DFT results

Crystal & Symmetry & Theory & Remark & E$_{mix}$ (ref. AuAg$_{2}$Sn and CuAg$_{2}$Sn, both P4/mmm) [meV/atom] \\
\hline
CuAu$_{2}$Ag$_{6}$Sn$_{3}$ & C2/m & SOGGA & doubtful: the cell and its end members may not have kept one structure & 4.624 \\